Calculated properties

1. interstitial hydrogen near the interface between amorphous Al2O3 and the underlying amorphous InGa3Zn2O8, depth of 0.6 Å in amorphous Al2O3 from interface 1, 1 O neighbor(s) in charge state +1, 2 O neighbor(s) in charge state -1: r2SCAN (remark: one site in one model; a metastable level in HSE06; the H stays a proton, with its electrons on the stack's own atoms; the same calculation in HSE06 missed its lab check) thermodynamic transition level ε(0/-1) relative to the valence band maximum of amorphous InGa3Zn2O8 0.87 eV
2. O vacancy next to 2 substitutional N on 2 neighboring O sites, near the interface of amorphous HfO2 on amorphous InGa3Zn2O8, 0.7 Å deep in a-InGa3Zn2O8, measured from interface 1: HISS (remark: one site in one model; a metastable level in HSE06; the defect moves or rebonds away from this site; includes a wider rearrangement of the stack; the same calculation in HSE06 missed its lab check) thermodynamic transition level ε(+1/0) relative to the valence band maximum of amorphous InGa3Zn2O8 2.66 eV